HgPbF₆ [P4/mmm] by PBE+D3(BJ) => volume 21 Å³/atom